Q: What does HSE06 hybrid DFT give for La on Hf's site next to Mg on Hf's site in HfO2 (Pca21) (in its lowest form at each charge) (remark: the pair may not be bound; not checked against measurements)?
A: The shift of the defect formation energy on -1.5% hydrostatic volume change, q = -3, Fermi level pinned at the valence band maximum is 346 meV, the shift of the defect formation energy on +1.5% hydrostatic volume change, q = -3, Fermi level pinned at the valence band maximum is -333 meV, the change in defect formation energy at -2% biaxial strain in the (001) plane for charge state -3, with the Fermi level at the VBM is 471 meV, the change in defect formation energy at +2% biaxial strain in the (001) plane for charge state -3, with the Fermi level at the VBM is -543 meV, the ΔEf (q = -3, EF = E_VBM) at -1% strain under uniaxial stress along [100] is 11 meV and the ΔEf (q = -3, EF = E_VBM) at +1% strain under uniaxial stress along [100] is -16 meV.

Q: What does HSE06 hybrid DFT give for Al on Si's site next to interstitial H in 3C-SiC (F-43m) (in its lowest form at each charge) (remark: not checked against measurements)?
A: The formation energy relative to the unstrained crystal at -1.5% hydrostatic volume strain, defect charge 0 is 129 meV, the formation energy relative to the unstrained crystal at +1.5% hydrostatic volume strain, defect charge 0 is -130 meV, the E_f(ε) − E_f(0) for charge state q = 0, biaxial strain ε = -2% in the (001) plane, most favorable orientation is 144 meV, the E_f(ε) − E_f(0) for charge state q = 0, biaxial strain ε = +2% in the (001) plane, most favorable orientation is -280 meV, the strain-induced shift in formation energy for the lowest-energy defect orientation, uniaxial stress along [110], -1% strain, q = 0 is 15 meV and the strain-induced shift in formation energy for the lowest-energy defect orientation, uniaxial stress along [110], +1% strain, q = 0 is -93 meV.

Task: estimate the HSE06 hybrid DFT result for Hf replacing Si complexed with Hf replacing Si (Hf_{Si}–Hf_{Si}) in α-quartz SiO2 (P3_221) (lowest-energy configuration for each charge state) (remark: the pair may not be bound; not checked against measurements).
Answer: formation energy relative to the unstrained crystal at -1.5% hydrostatic volume strain, defect charge 0 132 meV, formation energy relative to the unstrained crystal at +1.5% hydrostatic volume strain, defect charge 0 -125 meV, formation energy at -2% (001) biaxial strain relative to the unstrained crystal, q = 0 350 meV, formation energy at +2% (001) biaxial strain relative to the unstrained crystal, q = 0 -319 meV, strain-induced shift in formation energy for the lowest-energy defect orientation, uniaxial stress along [100], -1% strain, q = 0 55 meV and strain-induced shift in formation energy for the lowest-energy defect orientation, uniaxial stress along [100], +1% strain, q = 0 -122 meV

Q: What does HSE06 hybrid DFT give for Ca replacing Al complexed with Ca replacing Al (Ca_{Al}–Ca_{Al}) in alpha-Al2O3 (lowest-energy configuration for each charge state) (remark: the supercell may bias an open shell's anisotropy; not checked against measurements)?
A: The shift of the defect formation energy on -1.5% hydrostatic volume change, q = -1, Fermi level pinned at the valence band maximum is 582 meV, the shift of the defect formation energy on +1.5% hydrostatic volume change, q = -1, Fermi level pinned at the valence band maximum is -575 meV, the change in defect formation energy at -2% biaxial strain in the (001) plane for charge state -1, with the Fermi level at the VBM is 1439 meV, the change in defect formation energy at +2% biaxial strain in the (001) plane for charge state -1, with the Fermi level at the VBM is -1622 meV, the ΔE_form (-1% strain, uniaxial stress ∥ [100], q = -1, EF at VBM, most stable orientation) is 208 meV and the ΔE_form (+1% strain, uniaxial stress ∥ [100], q = -1, EF at VBM, most stable orientation) is -341 meV.

Q: What does HSE06 hybrid DFT give for substitutional S complexed with an O interstitial (S_{Ge}–O_{i}) in diamond-cubic Ge (lowest-energy configuration for each charge state)?
A: The shift of the defect formation energy on -1.5% hydrostatic volume change, q = +2, Fermi level pinned at the valence band maximum is 110 meV, the shift of the defect formation energy on +1.5% hydrostatic volume change, q = +2, Fermi level pinned at the valence band maximum is -109 meV, the E_f(ε) − E_f(0) for charge state q = +2 with EF at the VBM, biaxial strain ε = -2% in the (001) plane, most favorable orientation is 369 meV, the ΔE_form (-1% strain, uniaxial stress ∥ [110], q = +2, EF at VBM, most stable orientation) is 139 meV and the ΔE_form (+1% strain, uniaxial stress ∥ [110], q = +2, EF at VBM, most stable orientation) is -2 meV.

Task: estimate the HSE06 hybrid DFT result for Rh replacing Sn (Rh_{Sn}) in cassiterite (SnO2) (lowest-energy configuration for each charge state) (remark: the supercell may bias an open shell's anisotropy; not checked against measurements).
Answer: formation energy relative to the unstrained crystal at -1.5% hydrostatic volume strain, defect charge 0 -101 meV, formation energy relative to the unstrained crystal at +1.5% hydrostatic volume strain, defect charge 0 97 meV, formation energy at -2% (001) biaxial strain relative to the unstrained crystal, q = 0 -197 meV, formation energy at +2% (001) biaxial strain relative to the unstrained crystal, q = 0 178 meV, ΔEf (q = 0) at -1% strain under uniaxial stress along [100] -20 meV and ΔEf (q = 0) at +1% strain under uniaxial stress along [100] 19 meV

Q: What does HSE06 hybrid DFT give for Te on P's site next to a vacancy of Ga in zinc-blende GaP (F-43m) (in its lowest form at each charge) (remark: not checked against measurements)?
A: The shift of the defect formation energy on -1.5% hydrostatic volume change, q = -2, Fermi level pinned at the valence band maximum is -17 meV, the shift of the defect formation energy on +1.5% hydrostatic volume change, q = -2, Fermi level pinned at the valence band maximum is 3 meV, the E_f(ε) − E_f(0) for charge state q = -2 with EF at the VBM, biaxial strain ε = -2% in the (001) plane, most favorable orientation is -213 meV, the E_f(ε) − E_f(0) for charge state q = -2 with EF at the VBM, biaxial strain ε = +2% in the (001) plane, most favorable orientation is -295 meV, the ΔE_form (-1% strain, uniaxial stress ∥ [110], q = -2, EF at VBM, most stable orientation) is -138 meV and the ΔE_form (+1% strain, uniaxial stress ∥ [110], q = -2, EF at VBM, most stable orientation) is -80 meV.

Q: What does HSE06 hybrid DFT give for Au on Si's site next to Sb on Si's site in diamond cubic Si (Fd-3m) (in its lowest form at each charge)?
A: The shift of the defect formation energy on -1.5% hydrostatic volume change, q = -1, Fermi level pinned at the valence band maximum is 138 meV, the shift of the defect formation energy on +1.5% hydrostatic volume change, q = -1, Fermi level pinned at the valence band maximum is -136 meV, the E_f(ε) − E_f(0) for charge state q = -1 with EF at the VBM, biaxial strain ε = -2% in the (001) plane, most favorable orientation is 40 meV, the E_f(ε) − E_f(0) for charge state q = -1 with EF at the VBM, biaxial strain ε = +2% in the (001) plane, most favorable orientation is -514 meV, the ΔE_form (-1% strain, uniaxial stress ∥ [110], q = -1, EF at VBM, most stable orientation) is -78 meV and the ΔE_form (+1% strain, uniaxial stress ∥ [110], q = -1, EF at VBM, most stable orientation) is -137 meV.

Q: What does HSE06 hybrid DFT give for Ga replacing Hf complexed with W replacing Hf (Ga_{Hf}–W_{Hf}) in HfZrO4 (Pc) (atomically ordered alloy, global-minimum geometry for each charge state q) (remark: not checked against measurements)?
A: The shift of the defect formation energy on -1.5% hydrostatic volume change, q = +1, Fermi level pinned at the valence band maximum is -124 meV, the shift of the defect formation energy on +1.5% hydrostatic volume change, q = +1, Fermi level pinned at the valence band maximum is 87 meV, the change in defect formation energy at -2% biaxial strain in the (001) plane for charge state +1, with the Fermi level at the VBM is -225 meV, the ΔEf (q = +1, EF = E_VBM) at -1% strain under uniaxial stress along [100] is 39 meV and the ΔEf (q = +1, EF = E_VBM) at +1% strain under uniaxial stress along [100] is -62 meV.

Task: estimate the HSE06 hybrid DFT result for Se on As's site next to interstitial H in zinc-blende GaAs (F-43m) (in its lowest form at each charge) (remark: the pair may not be bound).
Answer: shift of the defect formation energy on -1.5% hydrostatic volume change, q = +2, Fermi level pinned at the valence band maximum 126 meV, shift of the defect formation energy on +1.5% hydrostatic volume change, q = +2, Fermi level pinned at the valence band maximum -122 meV, E_f(ε) − E_f(0) for charge state q = +2 with EF at the VBM, biaxial strain ε = -2% in the (001) plane, most favorable orientation 336 meV, E_f(ε) − E_f(0) for charge state q = +2 with EF at the VBM, biaxial strain ε = +2% in the (001) plane, most favorable orientation 76 meV, ΔE_form (-1% strain, uniaxial stress ∥ [110], q = +2, EF at VBM, most stable orientation) 150 meV and ΔE_form (+1% strain, uniaxial stress ∥ [110], q = +2, EF at VBM, most stable orientation) 4 meV

Q: What does HSE06 hybrid DFT give for C replacing N complexed with an O monovacancy (C_{N}–V_{O}) in sinoite (Si2N2O) (lowest-energy configuration for each charge state) (remark: not checked against measurements)?
A: The shift of the defect formation energy on -1.5% hydrostatic volume change, q = +1, Fermi level pinned at the valence band maximum is 119 meV, the shift of the defect formation energy on +1.5% hydrostatic volume change, q = +1, Fermi level pinned at the valence band maximum is -143 meV, the change in defect formation energy at -2% biaxial strain in the (001) plane for charge state +1, with the Fermi level at the VBM is 65 meV, the change in defect formation energy at +2% biaxial strain in the (001) plane for charge state +1, with the Fermi level at the VBM is -333 meV, the ΔEf (q = +1, EF = E_VBM) at -1% strain under uniaxial stress along [100] is -65 meV and the ΔEf (q = +1, EF = E_VBM) at +1% strain under uniaxial stress along [100] is 41 meV.

Task: estimate the HSE06 hybrid DFT result for Ca replacing Zr complexed with N replacing O (Ca_{Zr}–N_{O}) in monoclinic ZrO2 (P2_1/c) (lowest-energy configuration for each charge state) (remark: the supercell may bias an open shell's anisotropy; not checked against measurements).
Answer: shift of the defect formation energy on -1.5% hydrostatic volume change, q = +1, Fermi level pinned at the valence band maximum 194 meV, shift of the defect formation energy on +1.5% hydrostatic volume change, q = +1, Fermi level pinned at the valence band maximum -194 meV, change in defect formation energy at -2% biaxial strain in the (001) plane for charge state +1, with the Fermi level at the VBM 218 meV, change in defect formation energy at +2% biaxial strain in the (001) plane for charge state +1, with the Fermi level at the VBM -354 meV, ΔEf (q = +1, EF = E_VBM) at -1% strain under uniaxial stress along [100] 72 meV and ΔEf (q = +1, EF = E_VBM) at +1% strain under uniaxial stress along [100] -74 meV

Q: What does HSE06 hybrid DFT give for O replacing N complexed with Zr replacing Al (O_{N}–Zr_{Al}) in wurtzite AlN (lowest-energy configuration for each charge state) (remark: not checked against measurements)?
A: The shift of the defect formation energy on -1.5% hydrostatic volume change, q = -1, Fermi level pinned at the valence band maximum is 267 meV, the shift of the defect formation energy on +1.5% hydrostatic volume change, q = -1, Fermi level pinned at the valence band maximum is -264 meV, the change in defect formation energy at -2% biaxial strain in the (001) plane for charge state -1, with the Fermi level at the VBM is 689 meV, the change in defect formation energy at +2% biaxial strain in the (001) plane for charge state -1, with the Fermi level at the VBM is -714 meV, the ΔE_form (-1% strain, uniaxial stress ∥ [100], q = -1, EF at VBM, most stable orientation) is 123 meV and the ΔE_form (+1% strain, uniaxial stress ∥ [100], q = -1, EF at VBM, most stable orientation) is -138 meV.

Task: estimate the HSE06 hybrid DFT result for N replacing O complexed with Y replacing Ti (N_{O}–Y_{Ti}) in anatase (TiO2) (lowest-energy configuration for each charge state) (remark: the supercell may bias an open shell's anisotropy; not checked against measurements).
Answer: shift of the defect formation energy on -1.5% hydrostatic volume change, q = +1, Fermi level pinned at the valence band maximum 402 meV, change in defect formation energy at -2% biaxial strain in the (001) plane for charge state +1, with the Fermi level at the VBM 267 meV and ΔE_form (-1% strain, uniaxial stress ∥ [100], q = +1, EF at VBM, most stable orientation) 38 meV

Q: What does HSE06 hybrid DFT give for Ge replacing Ga complexed with Li replacing Ga (Ge_{Ga}–Li_{Ga}) in wurtzite GaN (P6_3mc) (lowest-energy configuration for each charge state) (remark: not checked against measurements)?
A: The formation energy relative to the unstrained crystal at -1.5% hydrostatic volume strain, defect charge 0 is 13 meV, the formation energy relative to the unstrained crystal at +1.5% hydrostatic volume strain, defect charge 0 is -23 meV, the formation energy at -2% (001) biaxial strain relative to the unstrained crystal, q = 0 is 70 meV, the formation energy at +2% (001) biaxial strain relative to the unstrained crystal, q = 0 is -116 meV, the strain-induced shift in formation energy for the lowest-energy defect orientation, uniaxial stress along [100], -1% strain, q = 0 is 12 meV and the strain-induced shift in formation energy for the lowest-energy defect orientation, uniaxial stress along [100], +1% strain, q = 0 is -20 meV.

Q: What does HSE06 hybrid DFT give for N replacing O complexed with N replacing O (N_{O}–N_{O}) in zircon-type ZrSiO4 (lowest-energy configuration for each charge state) (remark: the pair may not be bound; not checked against measurements)?
A: The shift of the defect formation energy on -1.5% hydrostatic volume change, q = -2, Fermi level pinned at the valence band maximum is 162 meV, the shift of the defect formation energy on +1.5% hydrostatic volume change, q = -2, Fermi level pinned at the valence band maximum is -166 meV, the change in defect formation energy at -2% biaxial strain in the (001) plane for charge state -2, with the Fermi level at the VBM is 207 meV, the change in defect formation energy at +2% biaxial strain in the (001) plane for charge state -2, with the Fermi level at the VBM is -224 meV, the ΔE_form (-1% strain, uniaxial stress ∥ [100], q = -2, EF at VBM, most stable orientation) is 48 meV and the ΔE_form (+1% strain, uniaxial stress ∥ [100], q = -2, EF at VBM, most stable orientation) is -52 meV.

Task: estimate the HSE06 hybrid DFT result for B replacing Mg complexed with Ti replacing Mg (B_{Mg}–Ti_{Mg}) in periclase (MgO) (lowest-energy configuration for each charge state) (remark: the supercell may bias an open shell's anisotropy; not checked against measurements).
Answer: shift of the defect formation energy on -1.5% hydrostatic volume change, q = +1, Fermi level pinned at the valence band maximum 104 meV, shift of the defect formation energy on +1.5% hydrostatic volume change, q = +1, Fermi level pinned at the valence band maximum -107 meV, E_f(ε) − E_f(0) for charge state q = +1 with EF at the VBM, biaxial strain ε = -2% in the (001) plane, most favorable orientation 201 meV, E_f(ε) − E_f(0) for charge state q = +1 with EF at the VBM, biaxial strain ε = +2% in the (001) plane, most favorable orientation -196 meV, ΔE_form (-1% strain, uniaxial stress ∥ [110], q = +1, EF at VBM, most stable orientation) 38 meV and ΔE_form (+1% strain, uniaxial stress ∥ [110], q = +1, EF at VBM, most stable orientation) -32 meV

Task: estimate the HSE06 hybrid DFT result for Na replacing Zn complexed with a S monovacancy (Na_{Zn}–V_{S}) in zinc-blende ZnS (lowest-energy configuration for each charge state) (remark: not checked against measurements).
Answer: shift of the defect formation energy on -1.5% hydrostatic volume change, q = +1, Fermi level pinned at the valence band maximum 134 meV, shift of the defect formation energy on +1.5% hydrostatic volume change, q = +1, Fermi level pinned at the valence band maximum -145 meV, E_f(ε) − E_f(0) for charge state q = +1 with EF at the VBM, biaxial strain ε = -2% in the (001) plane, most favorable orientation 170 meV, E_f(ε) − E_f(0) for charge state q = +1 with EF at the VBM, biaxial strain ε = +2% in the (001) plane, most favorable orientation -94 meV, ΔE_form (-1% strain, uniaxial stress ∥ [110], q = +1, EF at VBM, most stable orientation) 68 meV and ΔE_form (+1% strain, uniaxial stress ∥ [110], q = +1, EF at VBM, most stable orientation) -28 meV

Q: What does HSE06 hybrid DFT give for N replacing O complexed with Y replacing Hf (N_{O}–Y_{Hf}) in hafnon (HfSiO4) (lowest-energy configuration for each charge state) (remark: the pair may not be bound; not checked against measurements)?
A: The shift of the defect formation energy on -1.5% hydrostatic volume change, q = -2, Fermi level pinned at the valence band maximum is 282 meV, the shift of the defect formation energy on +1.5% hydrostatic volume change, q = -2, Fermi level pinned at the valence band maximum is -286 meV, the change in defect formation energy at -2% biaxial strain in the (001) plane for charge state -2, with the Fermi level at the VBM is 456 meV, the change in defect formation energy at +2% biaxial strain in the (001) plane for charge state -2, with the Fermi level at the VBM is -450 meV, the ΔE_form (-1% strain, uniaxial stress ∥ [100], q = -2, EF at VBM, most stable orientation) is 98 meV and the ΔE_form (+1% strain, uniaxial stress ∥ [100], q = -2, EF at VBM, most stable orientation) is -115 meV.

Task: estimate the HSE06 hybrid DFT result for Ga on Zn's site next to a vacancy of Zn in wurtzite ZnO (P63mc) (in its lowest form at each charge) (remark: not checked against measurements).
Answer: shift of the defect formation energy on -1.5% hydrostatic volume change, q = +1, Fermi level pinned at the valence band maximum 58 meV, shift of the defect formation energy on +1.5% hydrostatic volume change, q = +1, Fermi level pinned at the valence band maximum -75 meV, change in defect formation energy at -2% biaxial strain in the (001) plane for charge state +1, with the Fermi level at the VBM 35 meV, change in defect formation energy at +2% biaxial strain in the (001) plane for charge state +1, with the Fermi level at the VBM -121 meV, ΔE_form (-1% strain, uniaxial stress ∥ [100], q = +1, EF at VBM, most stable orientation) 22 meV and ΔE_form (+1% strain, uniaxial stress ∥ [100], q = +1, EF at VBM, most stable orientation) -4 meV

Q: What does HSE06 hybrid DFT give for Ti replacing B (Ti_{B}) in BN (F-43m) (lowest-energy configuration for each charge state) (remark: not checked against measurements)?
A: The shift of the defect formation energy on -1.5% hydrostatic volume change, q = +1, Fermi level pinned at the valence band maximum is 431 meV, the shift of the defect formation energy on +1.5% hydrostatic volume change, q = +1, Fermi level pinned at the valence band maximum is -419 meV, the change in defect formation energy at -2% biaxial strain in the (001) plane for charge state +1, with the Fermi level at the VBM is 979 meV, the change in defect formation energy at +2% biaxial strain in the (001) plane for charge state +1, with the Fermi level at the VBM is -708 meV, the ΔEf (q = +1, EF = E_VBM) at -1% strain under uniaxial stress along [110] is 269 meV and the ΔEf (q = +1, EF = E_VBM) at +1% strain under uniaxial stress along [110] is -182 meV.

Task: estimate the HSE06 hybrid DFT result for Sb replacing Y (Sb_{Y}) in bixbyite Y2O3 (lowest-energy configuration for each charge state) (remark: not checked against measurements).
Answer: formation energy relative to the unstrained crystal at -1.5% hydrostatic volume strain, defect charge 0 32 meV, formation energy relative to the unstrained crystal at +1.5% hydrostatic volume strain, defect charge 0 -37 meV, E_f(ε) − E_f(0) for charge state q = 0, biaxial strain ε = -2% in the (001) plane, most favorable orientation 29 meV, E_f(ε) − E_f(0) for charge state q = 0, biaxial strain ε = +2% in the (001) plane, most favorable orientation -63 meV, strain-induced shift in formation energy for the lowest-energy defect orientation, uniaxial stress along [110], -1% strain, q = 0 6 meV and strain-induced shift in formation energy for the lowest-energy defect orientation, uniaxial stress along [110], +1% strain, q = 0 -14 meV

Task: estimate the HSE06 hybrid DFT result for B on C's site next to S on C's site in C (Fd-3m) (in its lowest form at each charge).
Answer: shift of the defect formation energy on -1.5% hydrostatic volume change, q = -1, Fermi level pinned at the valence band maximum 449 meV, shift of the defect formation energy on +1.5% hydrostatic volume change, q = -1, Fermi level pinned at the valence band maximum -442 meV, E_f(ε) − E_f(0) for charge state q = -1 with EF at the VBM, biaxial strain ε = -2% in the (001) plane, most favorable orientation 607 meV, E_f(ε) − E_f(0) for charge state q = -1 with EF at the VBM, biaxial strain ε = +2% in the (001) plane, most favorable orientation -1863 meV, ΔE_form (-1% strain, uniaxial stress ∥ [110], q = -1, EF at VBM, most stable orientation) 95 meV and ΔE_form (+1% strain, uniaxial stress ∥ [110], q = -1, EF at VBM, most stable orientation) -720 meV

Task: estimate the HSE06 hybrid DFT result for C replacing O complexed with Fe replacing Ga (C_{O}–Fe_{Ga}) in beta-Ga2O3 (lowest-energy configuration for each charge state) (remark: the supercell may bias an open shell's anisotropy; not checked against measurements).
Answer: shift of the defect formation energy on -1.5% hydrostatic volume change, q = -1, Fermi level pinned at the valence band maximum 121 meV, shift of the defect formation energy on +1.5% hydrostatic volume change, q = -1, Fermi level pinned at the valence band maximum -120 meV, change in defect formation energy at -2% biaxial strain in the (001) plane for charge state -1, with the Fermi level at the VBM 318 meV, change in defect formation energy at +2% biaxial strain in the (001) plane for charge state -1, with the Fermi level at the VBM -453 meV, ΔEf (q = -1, EF = E_VBM) at -1% strain under uniaxial stress along [100] 43 meV and ΔEf (q = -1, EF = E_VBM) at +1% strain under uniaxial stress along [100] -45 meV

Q: What does DFT (PBEsol) give for Co replacing Ta (Co_{Ta}) in rock-salt TaC (remark: not checked against measurements)?
A: The hydrostatic strain-induced shift in formation energy at ΔV/V = -1.5% is -85 meV, the hydrostatic strain-induced shift in formation energy at ΔV/V = +1.5% is 68 meV, the formation energy change ΔE_form (uniaxial stress ∥ [100], -1% strain) is -58 meV and the formation energy change ΔE_form (uniaxial stress ∥ [100], +1% strain) is 17 meV.

Q: What does HSE06 hybrid DFT give for Si replacing As complexed with a B monovacancy (Si_{As}–V_{B}) in cubic BAs (F-43m) (lowest-energy configuration for each charge state) (remark: not checked against measurements)?
A: The formation energy relative to the unstrained crystal at -1.5% hydrostatic volume strain, defect charge 0 is -32 meV, the formation energy relative to the unstrained crystal at +1.5% hydrostatic volume strain, defect charge 0 is 19 meV, the E_f(ε) − E_f(0) for charge state q = 0, biaxial strain ε = -2% in the (001) plane, most favorable orientation is -134 meV, the E_f(ε) − E_f(0) for charge state q = 0, biaxial strain ε = +2% in the (001) plane, most favorable orientation is -16 meV, the strain-induced shift in formation energy for the lowest-energy defect orientation, uniaxial stress along [110], -1% strain, q = 0 is -44 meV and the strain-induced shift in formation energy for the lowest-energy defect orientation, uniaxial stress along [110], +1% strain, q = 0 is -11 meV.